First-principles data

Q: What does rev-vdW-DF2 give for the band of the Si-Cl stretch of Cl bonded to Si (one mode per cell) at the reacting site after the step O-H* + SiMe3Cl → O-SiMe2Cl* + CH4 on α-cristobalite SiO₂(101) surface with 4.9 single silanol groups per nm² (supercell cross-section 1.6 nm²) (remark: not checked against measurements; the product may have lower forms; less sure, as it couples to atoms that were held)?
A: The infrared intensity (per cell, field normal to the surface) is 0.1 km/mol.

Q: What does ωB97M-V//ωB97X-D3(BJ) give for the gas-phase dissociation Si(NMe2)(OMe)2⁺ → Si(OMe)2 + NMe2⁺ (rearranged) (remark: not checked against measurements)?
A: The dissociation energy at 0 K is 2.01 eV.

Q: What does one-shot HSE06 on r2SCAN+rVV10 orbitals and geometries give for a t-ZrO₂ (001) slab in vacuum (P42/nmc, 2 cation layers) (2 adsorbed H₂O per face per 26 Å² surface unit cell, indices based on a 3.6 × 3.6 × 5.2 Å unit cell) (remark: not checked against measurements; it may have no barrier to the lower form; sensitive to the arrangement of H; only metastable; the k-mesh can miss a band edge)?
A: The ionisation energy (face with the higher vacuum level) is 6.62 eV, the ionisation energy (face with the lower vacuum level) is 6.00 eV, the electron affinity (face with the higher vacuum level) is 1.20 eV and the electron affinity (face with the lower vacuum level) is 0.58 eV.

Task: estimate the DFT-r2SCAN result for La at a Hf site in the (1̄11) twin boundary of the monoclinic HfO₂ polymorph (substitution for Hf, distance to boundary plane 1.8 Å, q = -1, one solute atom every 1.32 nm²) (remark: not checked against measurements; no finite-size charge correction; the two grains differ in potential).
Answer: segregation energy from a substitutional site in bulk HfO2 (negative if bound) -0.67 eV

Task: estimate the rev-vdW-DF2 result for an adlayer of RhCp on Rh(211) (1.78 nm² cell) (remark: a lone adsorbate has a lower form).
Answer: work function (0.6 per nm²) 4.62 eV and mean Bader charge per adsorbate (0.6 per nm²) 0.24 e

Task: estimate the DFT-PBEsol result for the band of the twist of CH2 bonded to two C (one mode per cell) at the reacting site after the step O-H* + Si(nPr)Cl3 → O-Si(nPr)Cl2* + HCl on hydroxylated α-Al2O3(0001), with 15.3 bridging OH per nm² (1.4 nm² cell) (remark: not checked against measurements; the product may have lower forms).
Answer: infrared intensity (per cell, field normal to the surface) 0.0 km/mol

Task: estimate the DFT-r2SCAN result for an O atom (bonded to 3 Ga; 2.73 Å from the defect) at an O vacancy (charge 0; the missing O was bonded to 2 Ga and 1 Zn; nearest metals Ga at 1.6 Å, Ga at 1.7 Å, Zn at 2.6 Å, Ga at 3.0 Å and Ga at 3.3 Å) in a-GaZnO (Ga:Zn = 5:1) (remark: such values missed their lab check; a learned potential made the glass).
Answer: quadrupole coupling C_Q of ¹⁷O 6.06 MHz and field-gradient asymmetry η 0.32

Q: What does PBEsol on r2SCAN+rVV10 geometries give for a t-HfO₂ (101) slab in vacuum (P42/nmc, 6 cation layers) (indexed on a 3.6 × 3.6 × 5.2 Å cell, 2 H₂O adsorbed on each face, 2 Al substituting for Hf and 1 O vacancy per 45 Å² cell, dopants in the central layers) (remark: not checked against measurements)?
A: The solution energy (taking up corundum and giving off monoclinic HfO2) is 0.557 eV per Al.

Q: What does DFT-r2SCAN give for a B_Mg center in magnesium monoxide (MgO) (charge 0, C3v symmetry, local vibrational mode: the highest of 2)?
A: The share of the mode's kinetic energy (on the defect's B) is 0.68, the share of the mode's kinetic energy (on an O 1.55 Å from the defect's B, the highest in share of 3 such) is 0.09, the share of the mode's kinetic energy (on an O 1.55 Å from the defect's B, the 2nd highest in share of 3 such) is 0.08, the share of the mode's kinetic energy (on an O 1.55 Å from the defect's B, the 3rd highest in share of 3 such) is 0.07 and the angle of the motion from a ⟨111⟩ direction (for the defect's B) is 6 degrees.

Q: What does transition-state theory with Eckart tunneling on r2SCAN-D4//ωB97X-D3(BJ) give for Rh(acac) + H₂S → RhH(acac)(SH) (oxidative addition, gas phase) (acac: acetylacetonate) (remark: the same calculation in ωB97M-V missed its lab check on rates; in ωB97M-V at 300 °C it's limited by collisions, so only an upper bound; a ground state's spin is unsure; needs a change of spin, so may be far slower; overstated, as the saddle lies below the reactants; may be far slower at low pressure)?
A: The log10 of the rate constant in cm³ molecule⁻¹ s⁻¹ (100 °C, singlet path, high-pressure limit) is -9.4, the log10 of the rate constant in cm³ molecule⁻¹ s⁻¹ (200 °C, singlet path, high-pressure limit) is -9.3, the log10 of the rate constant in cm³ molecule⁻¹ s⁻¹ (300 °C, singlet path, high-pressure limit) is -9.3 and the log10 of the rate constant in cm³ molecule⁻¹ s⁻¹ (400 °C, singlet path, high-pressure limit) is -9.3.

Task: estimate the r2SCAN on r2SCAN+rVV10 geometries result for one CO molecule in glassy GeSe₂ (diffusion bottleneck in a single cell, its center 2.44 Å from the closest atom of the guest-free glass, closest contact d(C–Se) = 2.56 Å) (remark: not checked against measurements; a learned potential made the glass; a lower path may be missing; counted from a lower form of the glass).
Answer: barrier to diffusion (highest point of the easiest path through the glass, relative to the lowest site) 1.11 eV

Q: What does r2SCAN ΔSCF on r2SCAN+rVV10 geometries give for a C atom (in C2H5S; bonded to 2 H, C and S) of reacted EtSH (split into C2H5S (on Ti) and H (on Ti)) on clean Ti(0001) surface (adsorbed at a surface density of 0.84 × 10¹⁴ per cm²) (remark: not checked against measurements; other products may be lower)?
A: The core-level C 1s binding-energy shift (relative to C bonded to 2 H, C and S in gaseous EtSH, after adding the adsorbate-free surface's work function) is -1.95 eV, the initial-state part of the C 1s shift (relative to C bonded to 2 H, C and S in gaseous EtSH, after adding the adsorbate-free surface's work function) is 1.01 eV and the final-state (screening) part of the C 1s shift (relative to C bonded to 2 H, C and S in gaseous EtSH, after adding the adsorbate-free surface's work function) is -2.96 eV.

Q: What does LC-ωPBE-D3(BJ)/SMD//B3LYP-D4 with no outer waters give for the aqueous equilibrium [Sn(H₂O)₅]²⁺ + C₁₀H₁₂N₂O₈⁴⁻ ⇌ [Sn(C₁₀H₁₂N₂O₈)]²⁻ + 5 H₂O (ligand, in any protonation state: ethylenediaminetetraacetate) (remark: the same calculation in ωB97M-V/SMD missed its lab check; the method's mean absolute error on like measurements is 10.4 log units)?
A: The log10 of the binding constant at 25 °C is 49.2.

Task: estimate the DD-RSH-CAM result for an Auᵢ center in Al₇InN₈ (Cm) (chemically ordered alloy) (remark: a lower state may be missing; spin-orbit coupling matters here, and is left out; less sure for a partly filled d or f shell; this method missed its lab check).
Answer: transition level above valence band (+1/-1) 4.68 eV and transition level below conduction band (+1/-1) 0.54 eV

Q: What does ωB97X-D3(BJ) give for the reactant complex of the gas-phase ligand exchange MgCp2 + AlCl3 → MgCpCl + AlCpCl2 (spin singlet)?
A: The Al-C distance (bond that the reaction forms) is 2.19 Å and the Al-C Mayer bond order (bond that the reaction forms) is 0.57.

Q: What does DFT-r2SCAN give for the (Cᵢ + Sn_Si) complex in elemental silicon (Si) (charge -1, Cs symmetry, local vibrational mode: the 4th highest of 4 found about its light atoms, mostly of atoms other than the defect's C) (remark: the defect has a further local mode, which wasn't calculated)?
A: The share of the mode's kinetic energy (on a Si 1.79 Å from the defect's C, the higher in share of 2 such) is 0.30, the share of the mode's kinetic energy (on a Si 1.79 Å from the defect's C, the lower in share of 2 such) is 0.24, the share of the mode's kinetic energy (on a Si 1.76 Å from the defect's C) is 0.18 and the share of the mode's kinetic energy (on a nearby Si) is 0.07.